Calculated properties

Within r²SCAN, Ti5Mo3 (P4/mmm, tetragonal) (uniaxially strained by -2.25% along [001], zero transverse strain) is found to have an average nearest-neighbor distance ⟨dNN⟩ of 2.672 Å, a minimum first-shell distance around Ti of 2.636 Å and a distance from titanium to the furthest atom in its first coordination sphere of 3.222 Å.
Within PBEsol, Hf3B2N (P-3m1, trigonal) (constrained to the Hf3C2N lattice) is found to have an average nearest-neighbor distance ⟨dNN⟩ of 2.269 Å and a mean distance between the boron site and the 6 closest atoms of 2.308 Å.
Within r²SCAN, CaNbVO6 (Cm, monoclinic) (+4.5% shear deformation between [010] and [100]) is found to have an average nearest-neighbor distance ⟨dNN⟩ of 1.853 Å, a minimum first-shell distance around Ca of 2.315 Å and a distance from calcium to the furthest atom in its first coordination sphere of 2.412 Å.
Within PBEsol, Co2AgAl (P4/mmm, tetragonal) (constrained to the Co2CuAl lattice) is found to have an average nearest-neighbor distance ⟨dNN⟩ of 2.498 Å and a mean distance between the silver site and the 12 closest atoms of 2.508 Å.
Within PBEsol, PtPd3Ni4 (I4/mmm, tetragonal) (+3% equibiaxial strain in (001), other strain components zero) is found to have an average nearest-neighbor distance ⟨dNN⟩ of 2.630 Å, a minimum first-shell distance around Pd of 2.628 Å and a distance from palladium to the furthest atom in its first coordination sphere of 2.746 Å.
Within PBEsol, TaFeCo4 (F-43m, cubic) (constrained to the HfFeCo4 lattice) is found to have an average nearest-neighbor distance ⟨dNN⟩ of 2.469 Å and a mean distance between the tantalum site and the 16 closest atoms of 2.778 Å.
Within PBEsol, Ir7Al3 (C2/m, monoclinic) (constrained to the Pt7Al3 lattice) is found to have an average nearest-neighbor distance ⟨dNN⟩ of 2.560 Å and a mean first-shell distance at the Ir site of 2.793 Å.
Within PBEsol, zinc blende GaN (F-43m, cubic) (uniaxially strained by -2.4% along [110], zero transverse strain) is found to have an average nearest-neighbor distance ⟨dNN⟩ of 1.927 Å, a minimum first-shell distance around N of 1.927 Å and a distance from nitrogen to the furthest atom in its first coordination sphere of 1.937 Å.
BaTiSb2 (Cmcm, orthorhombic) (constrained to the BaTiBi2 lattice) was studied in r²SCAN, where its average nearest-neighbor distance ⟨dNN⟩ equals 2.934 Å and its mean first-shell distance at the Sb site equals 2.777 Å.
Within r²SCAN, PdAuAg2In6 (P2) (on the lattice of PdAuAg2Sn6) is found to have an average nearest-neighbor distance ⟨dNN⟩ of 2.778 Å and a mean first-shell distance at the In site of 3.053 Å.
Within r²SCAN, Al5NAs2Bi2 (R3m) (on the lattice of Al5NAs2Sb2) is found to have an average nearest-neighbor distance ⟨dNN⟩ of 2.331 Å and a mean distance between the bismuth site and the 4 closest atoms of 2.622 Å.
Within PBEsol, MnCo2Ge (Fm-3m) (+3% biaxial strain in the (001) plane, other dimensions held) is found to have an average nearest-neighbor distance ⟨dNN⟩ of 2.497 Å, a minimum first-shell distance around Ge of 2.497 Å and a distance from germanium to the furthest atom in its first coordination sphere of 2.497 Å.
Mo2Cu3 (P4/nmm, tetragonal) (constrained to the Ta2Cu3 lattice) was studied in PBEsol, where its average nearest-neighbor distance ⟨dNN⟩ equals 2.601 Å and its mean distance between the molybdenum site and the 12 closest atoms equals 2.769 Å.
Hg2CdTe3 (I4/mmm, tetragonal) (constrained to the Hg2ZnTe3 lattice) was studied in r²SCAN, where its average nearest-neighbor distance ⟨dNN⟩ equals 2.981 Å and its mean distance between the cadmium site and the 6 closest atoms equals 2.981 Å.
C4H10Cl2N10Zn (C2/c, monoclinic) (+3.6% equibiaxial strain in (001), other strain components zero) was studied in HSE06+D3, where its average nearest-neighbor distance ⟨dNN⟩ equals 1.248 Å, its minimum first-shell distance around Cl equals 2.280 Å and its distance from chlorine to the furthest atom in its first coordination sphere equals 2.723 Å.
Within r²SCAN, NiRuCu3 (Imm2, orthorhombic) (+1.12% shear deformation between [010] and [100]) is found to have an average nearest-neighbor distance ⟨dNN⟩ of 2.502 Å, a minimum first-shell distance around Cu of 2.479 Å and a distance from copper to the furthest atom in its first coordination sphere of 2.645 Å.
Within r²SCAN, UTcC2 (Pnma, orthorhombic) (+4.5% shear deformation between [001] and [100]) is found to have an average nearest-neighbor distance ⟨dNN⟩ of 2.165 Å, a minimum first-shell distance around U of 2.343 Å and a distance from uranium to the furthest atom in its first coordination sphere of 2.521 Å.
Within r²SCAN, Cd4Se3Te (Cm, monoclinic) (+2.4% equibiaxial strain in (100), other strain components zero) is found to have an average nearest-neighbor distance ⟨dNN⟩ of 2.720 Å, a minimum first-shell distance around Se of 2.693 Å and a distance from selenium to the furthest atom in its first coordination sphere of 2.743 Å.
fergusonite LaNbO4 (+0.75% shear deformation between [100] and [010]) was studied in HSE06, where its average nearest-neighbor distance ⟨dNN⟩ equals 1.961 Å, its minimum first-shell distance around Nb equals 1.839 Å and its distance from niobium to the furthest atom in its first coordination sphere equals 1.893 Å.
C7H8N4S (P21, monoclinic) (-3% equibiaxial strain in (001), other strain components zero) was studied in HSE06+D3, where its average nearest-neighbor distance ⟨dNN⟩ equals 1.187 Å, its minimum first-shell distance around H equals 1.025 Å and its distance from hydrogen to the furthest atom in its first coordination sphere equals 1.092 Å.
Within r²SCAN, Hg5CdS3Se3 (P3m1, trigonal) (constrained to the Hg5ZnS3Se3 lattice) is found to have an average nearest-neighbor distance ⟨dNN⟩ of 2.569 Å and a mean distance between the cadmium site and the 4 closest atoms of 2.586 Å.
Within PBEsol, a sheet of SnPbSe2 (on the lattice of SnHgSe2) is found to have an average nearest-neighbor distance ⟨dNN⟩ of 2.811 Å, a thickness excluding van der Waals radii of 6.608 Å and a mean distance between the lead site and the 4 closest atoms of 3.070 Å.
AsOFCl2 (P21/c) (on the lattice of POFCl2) was studied in r2SCAN+D3(BJ), where its average nearest-neighbor distance ⟨dNN⟩ equals 1.828 Å and its mean distance between the arsenic site and the 2 closest atoms equals 1.662 Å.
Cr3Re4 (I4/mmm, tetragonal) (constrained to the Cr3Mn4 lattice) was studied in r²SCAN, where its average nearest-neighbor distance ⟨dNN⟩ equals 2.365 Å and its mean distance between the rhenium site and the 14 closest atoms equals 2.598 Å.